Computed values

1. BaCuSi2P3 in P21/m: r2SCAN mean electron mass 0.40 electron masses
2. rubidium magnesium oxide Rb6MgO4 in P63mc, No. 186: r2SCAN mean electron mass 0.53 electron masses
3. aluminum plutonium oxide AlPuO3 in Pm-3m, No. 221: r2SCAN mean electron mass 6.00 electron masses
4. lithium cadmium iodide Li6CdI8 in Fm-3m, No. 225: r2SCAN+rVV10 mean electron mass 0.38 electron masses